Simulation summary

## Cu6P3As in R-3m
PBEsol results
remark: doubtful
density ρ: 5.869 g/cm^3

## In3ScO6 in R3, uniaxially strained by -1% along [11-20]
MACE-MPA-0 (machine-learned potential) results
strain-induced change in total energy: 0.736 meV atom⁻¹
longitudinal stress in uniaxial tension (+) or compression (−): -1.786 GPa

## MoNbHf2N4 in P3m1
PET-OMat-S (machine-learned potential) results
polycrystalline shear modulus in the Voigt-Reuss-Hill approximation: 140.9 GPa
isotropic Young's modulus in the Voigt–Reuss–Hill (VRH) scheme: 359.3 GPa
elastic stiffness c11: 406.7 GPa
elastic stiffness c12: 131.0 GPa
elastic stiffness c13: 204.8 GPa
elastic stiffness c33: 562.4 GPa

## SnTiS3Te in P3m1
LDA results
remark: doubtful
density of electronic states g(E) within roughly 0.2 eV on either side of the Fermi level: 0.204 states/eV per atom